Computed values

- amorphous In-Ga oxide (In:Ga = 1:2), Ga atom (bonded to 5 O; 3.93 Å from the defect) at an O vacancy holding one H (charge -1; as H on metal; the missing O was bonded to 3 In and 1 Ga; nearest metals Ga at 1.8 Å, In at 2.2 Å, In at 2.4 Å, In at 2.7 Å and Ga at 2.8 Å): r²SCAN (remark: such values missed their lab check; a learned potential made the glass; metals trap two of the electrons, and in HSE06 such forms are almost never as stable as charge +1; includes a lasting rearrangement of the glass) C_Q(⁷¹Ga) -26.8 MHz, electric field gradient asymmetry parameter 0.73
- amorphous Ga-Zn oxide (Ga:Zn = 5:1), Ga atom (bonded to 5 O at 1.88 to 2.04 Å), defect-free, quenched sample 3: LAK on r2SCAN geometries (remark: such values missed their lab check; a learned potential made the glass) C_Q(⁷¹Ga) -12.7 MHz
- amorphous In-Ga-Zn oxide (In:Ga:Zn = 1:4:1), Ga atom (bonded to 5 O; 3.85 Å from the defect) at an O vacancy (charge 0; the missing O was bonded to 2 Ga; nearest metals Ga at 1.7 Å, Ga at 1.7 Å, Zn at 2.7 Å, Ga at 2.9 Å and Zn at 3.1 Å): r²SCAN (remark: such values missed their lab check; a learned potential made the glass) C_Q(⁷¹Ga) 18.3 MHz, electric field gradient asymmetry parameter 0.65
- amorphous Ga₂O₃ (a-Ga₂O₃), Ga atom (bonded to 4 O; to 5 O without the defect; 2.06 Å from the defect) at an O vacancy (charge 0; the missing O was bonded to 4 Ga; nearest metals Ga at 2.0 Å, Ga at 2.1 Å, Ga at 2.3 Å, Ga at 2.3 Å and Ga at 3.1 Å): HSE06 on r2SCAN geometries (remark: such values missed their lab check; a learned potential made the glass; the sign means little, as η is near 1) C_Q(⁷¹Ga) -21.3 MHz
- amorphous oxide of In and Ga in the atomic ratio 1:5, Ga atom (bonded to 4 O; 3.37 Å from the defect) at interstitial H (charge +1; as a hydroxyl; nearest metals Ga at 2.4 Å, Ga at 2.5 Å, Ga at 2.6 Å, Ga at 3.0 Å and Ga at 3.4 Å): LAK on r2SCAN geometries (remark: such values missed their lab check; a learned potential made the glass) C_Q(⁷¹Ga) 21.4 MHz
- amorphous oxide of Ga and Zn in the atomic ratio 2:1, Ga atom (bonded to 4 O; 3.26 Å from the defect) at an O vacancy holding two H (charge +2; as one H on metal and a hydroxyl; the missing O was bonded to 2 Ga and 1 Zn; nearest metals Ga at 1.8 Å, Ga at 1.9 Å, Zn at 3.2 Å, Ga at 3.4 Å and Ga at 3.5 Å): r²SCAN (remark: such values missed their lab check; a learned potential made the glass) C_Q(⁷¹Ga) -12.9 MHz, electric field gradient asymmetry parameter 0.89
- amorphous In-Ga-Zn oxide (In:Ga:Zn = 2:3:1), Ga atom (bonded to 4 O; 3.77 Å from the defect) at an O vacancy (charge +2; the missing O was bonded to 2 In, 1 Ga and 1 Zn; nearest metals In at 2.0 Å, Zn at 2.0 Å, In at 2.4 Å, Ga at 2.6 Å and Ga at 3.6 Å): LAK on r2SCAN geometries (remark: such values missed their lab check; a learned potential made the glass) C_Q(⁷¹Ga) -10.8 MHz
- amorphous oxide of In and Ga in the atomic ratio 2:1, Ga atom (bonded to 4 O; 3.23 Å from the defect) at an O vacancy (charge +2; the missing O was bonded to 1 In and 2 Ga; nearest metals Ga at 2.1 Å, Ga at 2.2 Å, In at 2.3 Å, Ga at 3.2 Å and In at 3.5 Å): HSE06 on r2SCAN geometries (remark: such values missed their lab check; a learned potential made the glass) C_Q(⁷¹Ga) 18.9 MHz
- amorphous In-Ga-Zn oxide (In:Ga:Zn = 1:2:1), Ga atom (bonded to 4 O; 3.33 Å from the defect) at an O vacancy (charge +2; the missing O was bonded to 2 In, 1 Ga and 1 Zn; nearest metals Ga at 2.1 Å, In at 2.3 Å, Zn at 2.6 Å, In at 3.1 Å and Zn at 3.3 Å): LAK on r2SCAN geometries (remark: such values missed their lab check; a learned potential made the glass) C_Q(⁷¹Ga) 14.2 MHz
- amorphous oxide with a metal composition of In:Ga:Zn = 1:3:2, Ga atom (bonded to 4 O; 3.79 Å from the defect) at an O vacancy holding one H (charge -1; as H on metal; the missing O was bonded to 2 Ga and 1 Zn; nearest metals Ga at 1.5 Å, Ga at 1.6 Å, Zn at 2.0 Å, Ga at 3.5 Å and Zn at 3.5 Å): LAK on r2SCAN geometries (remark: such values missed their lab check; a learned potential made the glass; metals trap two of the electrons, and in HSE06 such forms are almost never as stable as charge +1) C_Q(⁷¹Ga) 24.5 MHz
- amorphous oxide of Ga and Zn in the atomic ratio 1:1, Ga atom (bonded to 4 O; 2.76 Å from the defect) at an O vacancy holding one H (charge -1; as H on metal; the missing O was bonded to 1 Ga and 3 Zn; nearest metals Ga at 1.8 Å, Zn at 2.6 Å, Zn at 2.6 Å, Zn at 2.7 Å and Ga at 2.8 Å): HSE06 on r2SCAN geometries (remark: such values missed their lab check; a learned potential made the glass; metals trap two of the electrons; includes a lasting rearrangement of the glass) C_Q(⁷¹Ga) 20.1 MHz
- amorphous oxide with a metal composition of In:Ga:Zn = 3:2:1, Ga atom (bonded to 4 O at 1.82 to 1.83 Å), quenched structure 8, no defects: r2SCAN with semicore states (remark: such values missed their lab check; a learned potential made the glass) C_Q(⁷¹Ga) 10.9 MHz